r2SCAN+SOC gives a (110)-oriented Ta$_4$NbW surface (space group P4/mmm) (6.9 Å film) a surface energy per unit area of 2.7 J m⁻². MACE-MPA-0 (machine-learned potential) gives a (11$\bar{2}$0)-oriented WRuNiSi$_3$ surface (space group R3m) (3.9 Å film) a surface energy per unit area of 1.6 J m⁻². DFT (PBEsol) predicts that a (11$\bar{2}$0)-oriented ScInSe$_2$ surface (space group R$\bar{3}$m) (5.8 Å film) has a surface energy per unit area of 0.7 J m⁻². DFT (PBEsol) predicts that a (10$\bar{1}$0)-oriented CsBr surface (space group P6$_3$/mmc) (12.9 Å film) has a surface energy per unit area of 0.1 J m⁻². DFT (r2SCAN) predicts that the (100) surface of Pt3In (space group I4/mmm) (8.1 Å film) has a surface energy per unit area of 1.6 J m⁻². DFT-LDA predicts that the (010) surface of SnSi3CGe3 (space group Amm2) (20.6 Å film) (remark: doubtful: it includes the strain energy of another functional's geometry) has a surface energy per unit area of 0.6 J m⁻². HSEsol predicts that a (100)-oriented ordered In$_{0.5}$Al$_{0.5}$S surface (space group C2) (5.0 Å film) (remark: doubtful: it includes the strain energy of another functional's geometry) has a surface energy per unit area of 0.1 J m⁻². PET-OMAD-S (machine-learned potential) gives the (110) surface of WRhPt (space group I4mm) (9.7 Å film) a surface energy per unit area of 2.8 J m⁻². MACE-MPA-0 (machine-learned potential) gives the (110) surface of V5Mo3 (space group P4/mmm) (4.3 Å film) a surface energy per unit area of 2.4 J m⁻². EAM (force field) gives the (110) surface of TaMo8 (space group I4/mmm) (13.3 Å film) a surface energy per unit area of 2.1 J m⁻². PET-OMat-S (machine-learned potential) gives a (001)-oriented AgCu$_3$In surface (space group P$\bar{1}$) (18.2 Å film) a surface energy per unit area of 0.9 J m⁻². HSEsol predicts that the (101) surface of TaRu2 (space group I41/amd) (7.6 Å film) (remark: doubtful: it includes the strain energy of another functional's geometry) has a surface energy per unit area of 3.4 J m⁻². r2SCAN+rVV10 predicts that the (100) surface of Ca3HfZr2N6 (space group C2/m) (7.0 Å film) has a surface energy per unit area of 1.3 J m⁻². EAM (force field) predicts that the (010) surface of Ta4Au (space group Fmmm) (9.0 Å film) has a surface energy per unit area of 1.7 J m⁻². DFT (PBEsol) predicts that the (100) surface of LaAuAl (space group Imm2) (4.6 Å film) has a surface energy per unit area of 1.3 J m⁻². vdW-DF2 predicts that the (110) surface of La2Ti2O7 (space group C2/m) (17.3 Å film) (remark: doubtful: it includes the strain energy of another functional's geometry) has a surface energy per unit area of 0.8 J m⁻². DFT (PBEsol) predicts that the (11-20) surface of Zn4SSe2Te (space group R3m) (8.0 Å film) has a surface energy per unit area of 0.3 J m⁻². DFT (PBEsol) gives a (010)-oriented K$_2$HgCl$_4$ surface (space group C2/m) (8.3 Å film) a surface energy per unit area of 0.1 J m⁻². DFT (PBEsol) predicts that a (100)-oriented CdSn$_4$Te$_5$ surface (space group I4/m) (19.7 Å film) has a surface energy per unit area of 0.3 J m⁻². MEAM (force field) gives a (001)-oriented B19 VPt surface (space group Pmma) (9.5 Å film) a surface energy per unit area of 2.4 J m⁻². PET-OMat-S (machine-learned potential) gives a (101)-oriented TaWSi$_4$ surface (space group P4/mmm) (12.0 Å film) a surface energy per unit area of 2.0 J m⁻². DFT (PBEsol) gives a (010)-oriented VMo$_3$ surface (space group Immm) (10.9 Å film) a surface energy per unit area of 3.2 J m⁻². DFT (PBEsol) predicts that a (010)-oriented MoCr surface (space group Cmmm) (10.7 Å film) has a surface energy per unit area of 3.1 J m⁻². PET-OMat-S (machine-learned potential) gives a (11$\bar{2}$0)-oriented Sc$_2$SbTe surface (space group P6$_3$/mmc) (8.2 Å film) a surface energy per unit area of 0.8 J m⁻². DFT (PBEsol) gives a (001)-oriented AuAgIn surface (space group P4/nmm) (8.7 Å film) a surface energy per unit area of 1.1 J m⁻². DFT (r2SCAN) gives hexagonal perovskite BaNiO₃(11-20) (8.4 Å thin film) a surface energy per unit area of 1.0 J m⁻². SCAN+rVV10 predicts that a (101)-oriented Ti$_3$Mo$_2$Al surface (space group P4/mmm) (12.1 Å film) (remark: doubtful: it includes the strain energy of another functional's geometry) has a surface energy per unit area of 2.7 J m⁻². DFT (PBEsol) predicts that a (010)-oriented TiNb$_2$Mo$_3$ surface (space group Amm2) (11.4 Å film) has a surface energy per unit area of 2.6 J m⁻². hybrid DFT (HSE06) gives a (101)-oriented Mg$_5$Au$_3$ surface (space group I4/mcm) (11.9 Å film) (remark: doubtful: it includes the strain energy of another functional's geometry) a surface energy per unit area of 1.0 J m⁻². DFT (r2SCAN) gives a (010)-oriented Nb$_5$Ge surface (space group Cmmm) (13.5 Å film) a surface energy per unit area of 2.7 J m⁻². r2SCAN+D3(BJ)+SOC gives a (101)-oriented BaPt$_2$Al$_2$ surface (space group I4/mmm) (8.0 Å film) (remark: doubtful: it includes the strain energy of another functional's geometry) a surface energy per unit area of 1.3 J m⁻². mBEEF predicts that a (100)-oriented Ta$_3$Pd surface (space group Cmmm) (8.6 Å film) (remark: doubtful: it includes the strain energy of another functional's geometry) has a surface energy per unit area of 2.6 J m⁻².